monoclinic W$_2$Ta$_3$ [C2/m, #12] was studied in OFR2, where its cell volume per atom equals 16.8 Å^3/atom.
tetragonal SrSn$_2$Bi [P4/mmm, #123] was studied in PBEsol (remark: doubtful), where its average Fermi velocity equals 6.307 10⁵ m/s.
Within rVV10, monoclinic La$_2$YF$_3$Br$_6$ [C2/m, #12] is found to have a bulk modulus B of 23 GPa.
Within PBEsol, tetragonal Ba$_3$Li$_2$Zn [P4/mmm, #123] is found to have a second-order elastic constant C$_{33}$ of 18.07 GPa, a second-order elastic constant C$_{44}$ of 12.01 GPa, a Drude plasma energy ħω_p averaged over directions of 2.988 eV, an in-plane Drude plasma frequency of 3.046 eV, an unscreened plasma frequency along c of 2.870 eV and an orientation-averaged ρλ product of 18.20 10⁻¹⁶ Ω m².
Within evGW0@PBEsol, TaN [I41md] (+2.4% biaxial strain in the (001) plane) is found to have a theoretical electronic band gap of 0.99 eV. Measurements on unstrained TaN (ε, hexagonal B35) find a band gap of 0 eV (a metal, no gap).
Within HSE03, Zr3C2Si [P63/mmc] is found to have a lowest q = 0 optical phonon frequency ν$_{opt}$ (minus sign if imaginary) of 67.00 cm⁻¹.
Within PBEsol, monoclinic Cd$_5$ZnSe$_2$S$_2$Te$_2$ [Cm, #8] is found to have a bulk modulus B of 52 GPa.
Within rVV10, trigonal SnPtS$_2$Se$_2$ [P$\bar{3}$m1, #164] (+1% biaxial strain in the (0001) plane) (remark: without LO-TO splitting) is found to have a highest-frequency Γ mode without LO–TO splitting of 294 cm⁻¹.
Within PBEsol, LaRu2Zn3 [P6/mmm] is found to have a resistivity–mean free path product in the basal plane of 25.50 10⁻¹⁶ Ω m², a product of resistivity and electron mean free path along the c direction of 7.290 10⁻¹⁶ Ω m² and a ν$_H$ of 0.380.
ZrHgS2 [R-3m] was studied in PET-OMAD-S (machine-learned potential), where its Hill shear modulus equals 15.42 GPa, its Young's modulus E in the Hill approximation equals 38.46 GPa, its second-order elastic constant C$_{11}$ equals 90.70 GPa, its second-order elastic constant C$_{12}$ equals 17.08 GPa, its second-order elastic constant C$_{13}$ equals 4.03 GPa and its second-order elastic constant C$_{33}$ equals 30.95 GPa.
Within r2SCAN, cubic Cs$_3$TaS$_4$ [I$\bar{4}$3m, #217] (on the lattice of Tl3TaS4) is found to have a static ε$_r$ of 6.6.
monoclinic SnHgTeSe [Cm, #8] was studied in HSE06, where its theoretical electronic band gap equals 0.81 eV.